| crystal | symmetry | system | method | remark | result |
|---|---|---|---|---|---|
| reactant complex of the gas-phase abstraction Ru(chd)(CO)3 + F → Ru(cyclo[CH2CHCHCHCHCH])(CO)3 + HF | - | doublet; chd: 1,3-cyclohexadiene | ωB97X-D3(BJ) | - | C-H internuclear distance for the bond broken in going from reactants to products 1.10 angstrom; C–H Mayer BO (bond cleaved in the reaction) 0.92; separation of the fluorine and hydrogen atoms between which the reaction forms a bond 2.37 angstrom; MBO of the F–H bond that forms in the reaction 0.00 |
| a single Hf adatom at an A step (with a square microfacet) of Co(0001) | - | - | transition-state theory on RPBE | the same calculation in r2SCAN+rVV10 missed its lab check on barriers; the prefactor is assumed, and may be tenfold off | single-path rate of adatom descent at the step via atomic exchange at 25 °C 3.1e+07 s⁻¹; single-path rate of adatom descent at the step via atomic exchange at 100 °C 2.7e+08 s⁻¹; single-path rate of adatom descent at the step via atomic exchange at 250 °C 3.2e+09 s⁻¹; single-path rate of adatom descent at the step via atomic exchange at 400 °C 1.3e+10 s⁻¹ |
| wurtzite GaN | - | Rhᵢ center, charge +2, spin 1/2, about Cs symmetry, nucleus: N with 4 Ga at 1.94 to 2.06 Å and 1 Rh at 2.28 Å, 2.28 Å from the atom with the most spin | r2SCAN on HSE06 geometries | - | ¹⁴N quadrupole coupling constant e²qQ/h 0.74 MHz; net unpaired spin inside the atomic Voronoi polyhedron 0.108 electrons |
| MgO | Fm-3m | Sc on Mg's site next to a vacancy of O, charge +1, atom: Mg with 5 O at 2.06 to 2.14 Å, 2.1 Å from the defect | r²SCAN | - | QTAIM atomic charge of Mg in the ground state 1.63 e; Δq_Bader(Mg) relative to the pristine bulk -0.04 e |
| diamond-cubic Ge | Fd-3m | S on Ge's site next to Si on Ge's site, at the measured lattice, charge +1, spin 1/2, about Cs symmetry, nucleus: Si with 1 S at 2.26 Å and 3 Ge at 2.39 to 2.43 Å, part of the defect, 4.2 Å from the atom with the most spin | HSE06 | the isotropic part lacks core polarization | smallest-magnitude principal value of the ²⁹Si hyperfine tensor 0.94 MHz; middle principal silicon-29 HFC value by magnitude 1.13 MHz; largest-magnitude principal value of the ²⁹Si hyperfine tensor -2.21 MHz |
| amorphous In-Ga-Zn oxide (In:Ga:Zn = 1:4:1) | - | Zn atom (bonded to 4 O; 2.59 Å from the defect) at interstitial H (charge -1; as H on metal; nearest metals Ga at 1.7 Å, Zn at 1.9 Å, Zn at 2.6 Å, Ga at 3.1 Å and Ga at 3.3 Å) | HSE06 on r2SCAN geometries | such values missed their lab check; a learned potential made the glass; usually not the lowest form at this charge | C_Q (e²qQ/h) of ⁶⁷Zn 20.6 MHz |
| clean β-Ga₂O₃(010) surface | - | surface Ga atom (bonded to 3 O, and to N of the adsorbate; level with the adsorbate-free surface's top heavy atom) beside the adsorbed product of the step NH3 → NH2* + H* (NH3 dissociates at a bond to H), surface coverage 0.73 nm⁻² | HSE06 ΔSCF on r2SCAN+rVV10 geometries | its lab check passed, but had no case like this; the surface is metastable, as it has a lower form; its calibration, in a metal, may not carry over; the product may have lower forms | Ga 2p3/2 core-level binding energy (CLBE, from the surface's pre-adsorption vacuum level, aligned to one measured peak) 1123.11 eV |
| otherwise hydrogen-terminated Si(110) surface | - | those unreacted Si-H bonds that were held in place (8 per cell) around the step SiH2Cl2(g) → SiH2Cl* + Cl* (at two bonded surface atoms (bare Si and bare Si)), cell covering 1.3 square nanometres | finite-field PBEsol | not checked against measurements; each bond is taken as a local mode | ΣI_IR of their stretches (before the step, E ∥ surface normal) 59 km/mol |
| the first transition state in the aqueous cleavage of the Si-Si bond of SiH(OH)-Si on an edge of a ten-atom cage cut from silicon and capped with H, as on a (100) face (a cluster model of silicon) by HF with H3O⁺ | - | 3 further explicit waters, etchant at 1 mol/L, its parts already together, associative path; at this point: Si-F forms and H transfer | B3LYP-D4/C-PCM | - | Si(central)–Si(leaving) bond length 2.420 angstrom; abs(ν_imag) 180 cm-1; silicon–fluorine separation along the forming bond 2.092 angstrom; entering group–reaction centre–leaving group angle 173 deg |
| cleavage of Si-O in Si(CH₂OH)(OH)₂-OSiH₃ by the HF/H₃O⁺ pair in water, Si(CH₂OH)(OH)₂-OSiH₃ being a cluster model of either a low-k film or a silane monolayer | - | 3 additional explicit water molecules, 1 M preassociated etchant, associative pathway | LC-ωPBE-D3(BJ)/SMD//B3LYP-D4 | this method missed its lab check | Gibbs free energy of association of the separated reactants into the reactant complex at 25 °C 14.5 kJ mol⁻¹; Gibbs energy of activation for TS1 measured from the separated reactants (Si-F formation and H transfer, 25 °C) 49.7 kJ mol⁻¹; ΔG for forming the first intermediate, an adduct, from the separate reactants at 25 °C 43.5 kJ mol⁻¹; G(INT2, adduct) − G(separated reactants) at 25 °C 29.9 kJ mol⁻¹; G(product complex) − G(separated reactants) at 25 °C 15.0 kJ mol⁻¹ |
| the gas-phase dissociative ionization e⁻ + MnCp(CO)2(PF3) → MnCp(CO)(PF3)⁺ + CO + 2 e⁻ | - | - | ωB97M-V//ωB97X-D3(BJ) | not checked against measurements; far from the other functionals; the double hybrid and the other functionals disagree; a ground state's spin is unsure | thermochemical onset at 0 K 8.50 eV |
| O₃ on the monoclinic ZrO₂(1̄11) facet, hydroxylated with 2.3 terminal and 2.3 bridging OH per nm² and carrying 2.3 H₂O per nm² | - | molecular adsorption, coverage 0.75 nm⁻² | r2SCAN+rVV10 | not checked against measurements | adsorption energy (negative if bound) -0.86 eV |
| SiN(CH₃)₂* dissociation into N(CH₃)₂* and Si* on the Si/Ti-terminated Ti₅Si₃(0001) surface | - | - | harmonic transition-state theory on r2SCAN+rVV10//rev-vdW-DF2 | the same calculation in rev-vdW-DF2 missed its lab check on barriers; run without spin, with rev-vdW-DF2's change with spin added; the program warned about an electronic state | log10 of the rate constant of the forward reaction in s⁻¹ at 200 °C 2.5; log10 of the rate constant of the forward reaction in s⁻¹ at 300 °C 4.4; log10 of the rate constant of the forward reaction in s⁻¹ at 400 °C 5.8; log10(k_rev/s⁻¹) at 300 °C, per site at unit coverages 1.1 |
| Al₃Sc | Pm3̄m, cubic | L1_2 structure, at 8 GPa hydrostatic pressure, uniaxial tension along [111], other stresses relaxed, stress and strain measured from the pressurized state | r²SCAN | - | true stress σ at a tensile strain of 15% 22.8 GPa; true stress σ at a tensile strain of 17.5% 23.9 GPa; true stress σ at a tensile strain of 20% 24.4 GPa; true stress σ at a tensile strain of 22.5% 24.5 GPa; true stress σ at a tensile strain of 25% 24.5 GPa; true stress σ at a tensile strain of 27.5% 24.6 GPa |
| interstitial oxygen near the interface between amorphous Al₂O₃ and the underlying amorphous SiO₂ | - | at a depth of 2.6 Å in amorphous Al₂O₃ from interface 1, first shell of 1 Al + 1 Si for defect charge +1 and 1 Al + 1 Si for -2 | HSE06 | one site in one model; includes a wider rearrangement of the stack; the defect moves or rebonds away from this site; not converged with the cell's size; an unsure charge correction; its depth differs with its charge; this method missed its lab check | effective correlation energy U_eff at charge state -1 0.33 eV |
| silanol-terminated SiO₂(101) in the α-cristobalite structure, αOH = 4.9 OH/nm² (single silanols only) | - | reaction O-WCl4* + Si2H6 → O-WHCl3* + SiH2(SiH3)Cl (ligand swap with a co-reactant; following O-H* + WCl5 → O-WCl4* + HCl; the grafted W is bonded to one O and one OH of the surface), cell cross-section 1.63 nm² parallel to the surface | transition-state theory on HSE06-D3(BJ)//r2SCAN+rVV10 | not checked against measurements; the reference surface relaxed to a lower form | log10 of the rate constant in s⁻¹ from the adsorbed state at 300 °C 5.6; log10 of the rate constant in s⁻¹ from the adsorbed state at 400 °C 6.7 |
| amorphous gallium zinc oxide with an atomic Ga:Zn ratio of 1:2 | - | Zn atom (bonded to 4 O; 3.45 Å from the defect) at interstitial H (charge -1; as a hydroxyl; nearest metals Zn at 2.2 Å, Zn at 2.4 Å, Zn at 2.4 Å, Zn at 2.5 Å and Zn at 2.6 Å) | r²SCAN | such values missed their lab check; a learned potential made the glass; metals trap two of the electrons, and in HSE06 such forms are almost never as stable as charge +1; includes a lasting rearrangement of the glass | C_Q (e²qQ/h) of ⁶⁷Zn 23.7 MHz; electric-field-gradient (EFG) asymmetry η 0.76 |
| AlAs | F4̄3m, cubic | Al primary knock-on atom (PKA), primary knock-on atom with 4 bonds to As, given 22.6 eV of kinetic energy along [-1 -0.72 0.65], 11° from head-on with a bonded neighbor, aimed 0.5 Å wide of the As atom 2.4 Å ahead, one 144-atom simulation at 0 K | r²SCAN | not checked against measurements | excess potential energy ΔE_pot over the pristine lattice at the trajectory's highest-energy snapshot 18.74 eV |
| Ta at the coincidence interface of Rh(111) with Ta-terminated WC-type TaN(0001) | - | one solute atom per 1.00 nm², with TaN strained 1.5% and 1.5% to fit a 16:13 surface-cell match at 13.9° rotation | r²SCAN | this method missed its lab check; an idealized interface, with no sites tried inside the TaN; the host has moments that may be an artifact; the conductor would break within itself first | solute-induced change in the work of separation per solute atom in the Rice-Wang model, solute on the Rh side after fracture (negative = embrittling) -0.50 eV; work of separation with solute minus that without, per area (solute on the Rh side of the fracture) -0.08 J/m^2 |
| SiC | F4̄3m, cubic | C-site S at a perfect (undissociated) screw dislocation, Burgers vector 1/2⟨110⟩, line along ⟨110⟩, core structure: glide set, reconstructed with a double period, one defect per 12.3 Å of line | r²SCAN | - | nearest-neighbour distance of S in the bulk, charge state +2 2.18 angstrom; Löwdin atomic charge on S in the bulk (q = +2) 0.02 e |
| fivefold-coordinated site on GaF₃(011̄2) | - | reaction Ga* + PEt3(g) → Ga(PEt3)* at a top Ga atom (originally bonded to 5 F), simulation cell with a 2.01 nm² cross-section parallel to the surface | HSE06-D3(BJ)//r2SCAN+rVV10 | not checked against measurements; a state may be metastable | reaction energy for uptake of the ligand -2.44 eV |
| interstitial F in amorphous In-Ga-Zn oxide (In:Ga:Zn = 2:1:1) | - | at a site where it rests at charge -1 as a fluoride ion, with F bonded to In at 2.22 Å, In at 2.23 Å, Fermi level at the conduction band minimum, against ½F2 | HISS | a learned potential made the glass; not checked against measurements; one site in one model | E^f (q = -1) -3.77 eV |
| TiN | Fm3̄m, cubic | Re impurity, chemical-potential range limited by precipitation of the pure elements or by vacancies forming spontaneously, without other compounds as competing phases | RPBE on r2SCAN geometries | not checked against measurements | equilibrium activation energy for diffusion by the interstitial mechanism, relative to its most stable site (Ti-rich limit) 8.01 eV; equilibrium activation energy for diffusion by the interstitial mechanism, relative to its most stable site (N-rich limit) 9.77 eV |
| aqueous cleavage of the Si-O bond of Si(CH3)(OH)2-OSiH3 (a cluster model of a low-k organosilicate) by acetic acid | - | associative pathway, 3 additional explicit waters, etchant concentration 1 mol/L | LC-ωPBE-D3(BJ)/SMD//B3LYP-D4 | this method missed its lab check | Gibbs free energy of association of the separated reactants into the reactant complex at 25 °C 13.5 kJ mol⁻¹; Gibbs energy of activation for TS1 measured from the separated reactants (Si-O formation and H transfer, 25 °C) 79.3 kJ mol⁻¹; ΔG(INT) vs. separated reactants (adduct, 25 °C) 79.5 kJ mol⁻¹; G(TS2) − G(separated reactants) for the Si–O bond-breaking step at 25 °C 86.0 kJ mol⁻¹; G(product complex) − G(separated reactants) at 25 °C 47.3 kJ mol⁻¹ |
| cubic ZnS | - | Au_Zn center, net spin moment: 2 μB for charge +1, 1 μB for charge 0 | r²SCAN | such energies were too low in their lab check | photon energy of vertical emission on electron capture at charge +1, if radiative 2.48 eV; Franck-Condon photoionization energy for hole release from charge +1 0.23 eV |
| HfSiO4 | I41/amd | Bi on Hf's site, charge 0, spin 1/2, about D2d symmetry, nucleus: O with 1 Si at 1.63 Å, 1 Hf at 2.20 Å and 1 Bi at 2.21 Å, 2.21 Å from the atom with the most spin, mean of 4 alike | HSE06 | - | isotropic ¹⁷O hyperfine constant A_iso -64.3 MHz; ¹⁷O anisotropic hfi parameter (A∥ − a)/2 -16.7 MHz; ¹⁷O quadrupole coupling constant 4.05 MHz; EFG asymmetry (Vxx − Vyy)/Vzz 0.80; net unpaired spin inside the atomic Voronoi polyhedron 0.098 electrons; s-orbital spin population in the atom's PAW sphere 0.008 electrons |
| zinc-blende GaAs | F4̄3m, cubic | S_As-N_As pair, charge 0, spin 1/2, about Cs symmetry, nucleus: N with 4 Ga at 2.04 to 2.08 Å, part of the defect, 2.08 Å from the atom with the most spin | HSE06 | this charge is never the stable one; probably depends on the cell's size | ¹⁴N HFC principal value Aii (lowest in magnitude) 118 MHz; intermediate-magnitude principal value of the ¹⁴N hyperfine tensor 118 MHz; largest-magnitude principal value of the ¹⁴N hyperfine tensor 124 MHz; core spin-polarisation contribution to the ¹⁴N Fermi contact term 0.49 MHz |
| C₉₆H₅₄ model of a-C:H at 36 at% H | - | reaction C=C + NH3 → C(NH2)-CH of one molecule with one C=C bond, at one 1.34 Å bond picked as typical, with the attacked C bonded to 1 H and 2 C, and the double bond's other C to 3 C at angles of 117° and 126° to the bond, at the transition state | r2SCAN+rVV10 | the glass is a bond-switching model | imaginary frequency (rest of the glass fixed) 1400 cm-1; distance from the attacked C to the double bond's other C 1.50 Å; d(C–N) between the attacked atom and the N from the molecule 1.56 angstrom; N–H distance (N from the molecule, H the transferred atom) 1.18 angstrom; distance from the double bond's other C to the transferred H 1.56 Å |
| interstitial oxygen near the interface between amorphous ZrO₂ and the underlying amorphous Al₂O₃ | - | at a depth of 1.5 Å in amorphous Al₂O₃ from interface 1, first shell of 1 Al + 3 Zr for defect charge +2 and 3 Al + 1 Zr for -2 | HISS | one site in one model; a metastable level in HSE06; includes a wider rearrangement of the stack; not converged with the cell's size; the same calculation in HSE06 missed its lab check | E(-1/-2) − EV, with EV of amorphous ZrO₂ 1.09 eV |
| the gas-phase protolysis MoHCl3 + H2 → MoH2Cl2 + HCl | - | - | PBE0-D3(BJ)//ωB97X-D3(BJ) | the same calculation in ωB97M-V missed its lab check on activation energies; the saddle lies below the separated products | transition-state enthalpy relative to the separated reactants at 298 K for the triplet pathway 115.7 kJ mol⁻¹ |
| clean β-Si₃N₄(0001) surface | - | band of the Si-N stretch of N bonded to two C and Si (mixed with the symmetric N-C stretch of CH3 bonded to N; one mode per cell) at the reacting site after the step SiMe3(NMe2) → SiMe3* + NMe2*, cell covering 1.5 square nanometres | r2SCAN+rVV10 | such values missed their lab check in r2SCAN+rVV10; the product may have lower forms | vibrational frequency in the harmonic approximation 718 cm-1; harmonic wavenumber with deuterium substituted for hydrogen 671 cm-1 |
| borophosphosilicate glass (Si₂₈B₆P₄O₇₅, B:P:Si = 3:2:14) | - | reaction B-O + HBr → B-Br + H-O of one molecule with one B-O bond, at one 1.38 Å bond between the attacked B (bonded to 3 O) and the leaving O (bonded to 1 B and 1 Si, bond angle 127°), selected for its low transition state | r2SCAN on r2SCAN+rVV10 geometries | the same calculation in r2SCAN+rVV10 missed its lab check on reaction energies; the glass is a bond-switching model | ΔEr with respect to the isolated gas molecule and the empty glass host (exothermic if < 0) 0.36 eV |